Simulation summary

Calculations on Mn₂WSi (331) in Fm3̄m (spin-restricted) with r²SCAN yield a surface energy of 3.41 J/m^2.
With r²SCAN, we obtain for Fe3SnSi in Pm a largest atomic magnetic moment of 2.73 μB and an abs(P(EF)) of 19 %.
Calculations on LiScCoSb in F4̄3m with r²SCAN yield a mass density of 6.44 g/cm³ and an energy of cohesion of 3.76 eV/atom.
With r²SCAN, we obtain for Cr₅Co₇Ga₄ in P4̄3m a formation enthalpy of -0.05 eV/atom.
Calculations on Cd₃MnFe₇GaS₁₆ in C2 with r²SCAN yield a largest atomic magnetic moment of 4.14 μB, a Js of 0.00 T and a magnetic energy difference ΔE = E_other − EFM (lowest-energy other order) of -441 meV per magnetic atom.
Calculations on MnFe₇ in Im3̄m with r²SCAN yield a formation enthalpy of 0.06 eV/atom.
With r2SCAN+rVV10, we obtain for HgZnS2 in Pna21 a mass density of 6.18 g/cm³, a formation energy with respect to competing phases of 26 meV atom⁻¹ and an energy of cohesion of 2.73 eV/atom.
Calculations on Hf₃WN₆ in P1 with r²SCAN yield a magnetic moment of 0.00 μ_B/atom.